Calculations on the fluorinated MgO(111) surface, 13.1 bridge-bonded F per nm², carrying 2.2 adsorbed HF per nm² (0.92 nm² cell) with r2SCAN+rVV10 (remark: from a provisional projection) yield an average ICOHP of the F-H bonds for added F coordinated to 1 H of -9.34 eV and a mean ICOBI per F–H bond, added F with 1 H neighbours of 0.66.